Relaxed structures from a DFT study of the gas-phase protolysis SiH2IOH + H2O → SiH2(OH)2 + HI

They can include metastable forms and fragments. Learned potentials proposed many of the starting structures.

A free molecule (3 H, 1 I, 1 O and 1 Si atoms, singlet), relaxed in ωB97X-D3(BJ):
6
pbc="F F F"
O 0.33 0.6 -1.164
H 1.271 0.804 -1.143
Si -0.363 -0.006 0.192
H -1.732 -0.409 -0.178
H -0.354 0.965 1.31
I 0.848 -1.955 0.983

The reactants' complex (5 H, 1 I, 2 O and 1 Si atoms, singlet), relaxed in ωB97X-D3(BJ):
9
pbc="F F F"
O -0.356 1.235 -0.181
H 0.24 0.752 -0.789
Si -0.594 0.587 1.288
H -1.822 1.163 1.869
H 0.56 0.733 2.202
I -0.937 -1.833 1.093
O 1.146 -0.571 -1.66
H 0.797 -1.362 -1.222
H 0.966 -0.702 -2.599
